Simulation summary

Crystal, Symmetry, Method, Remark, E_f [eV per atom]
PbCaZnS3, Cmcm, DFT-LDA, doubtful: it includes the strain energy of another functional's geometry, -1.17
Sc4ZrAg5, P4/mmm, r2SCAN+SOC, -, -0.22
NpAl3, Pm-3m, SevenNet-l3i5 (machine-learned potential), -, -0.12
NpB2Ge, R-3m, r2SCAN meta-GGA, doubtful: it includes the strain energy of another functional's geometry, 0.13
CdTiN2, Pna21, r2SCAN meta-GGA, -, -0.90
LaZnAl2Ge, I4mm, HSE06 hybrid DFT, doubtful: it includes the strain energy of another functional's geometry, -0.50
Rh4CuZnGa2, P4/mmm, MS2, doubtful: it includes the strain energy of another functional's geometry, -0.53
TaW6Co, P4/mmm, rev-vdW-DF2, doubtful: it includes the strain energy of another functional's geometry, 0.10